Calculated properties

scalar-relativistic LDA predicts that an isolated neutral Ge–Sb atom pair (most stable electronic state found, E = 0 for the dissociated atoms) (remark: not checked against measurements) has a pair potential V(r) at r = 0.7 Å of 778.1 eV, a pair potential V(r) at r = 0.8 Å of 474.1 eV, a pair potential V(r) at r = 0.9 Å of 287.7 eV, a pair potential V(r) at r = 1 Å of 175.9 eV, a pair potential V(r) at r = 1.1 Å of 109.5 eV and a pair potential V(r) at r = 1.2 Å of 69.17 eV.